| Crystal | Case | Method | Charge on Mo in the first product from Hirshfeld population analysis [e] | Si-O bond length in the second product (bond formed by the reaction) [angstrom] | Mayer's bond order for the new silicon-oxygen bond in the second-listed product | Hirshfeld charge of the reaction-site Si atom in the second product [e] |
|---|---|---|---|---|---|---|
| gas-phase reaction MoOF4 + Si(OSiH3)3 → MoF4 + Si(O)(OSiH3)3 | second reactant: a molecular model of an E′ centre, which is a threefold Si with an unpaired electron; surface modeled: silica | ωB97X-D3(BJ) | 1.01 | 1.67 | 1.19 | 0.61 |